Simulation summary

We ran r2SCAN on the Si impurity in a Σ7 [-111](321) symmetric tilt boundary of BCC W (on W sites, solute coverage 5.32 atoms/nm²) (remark: the solute changed the boundary's structure) and found that its shortest Si-W distance is 2.43 Å, its shortest Si-Si distance is 2.74 Å, its Bader charge of the Si solute is -0.48 e and its expansion normal to the boundary, relative to the clean one is -0.22 Å.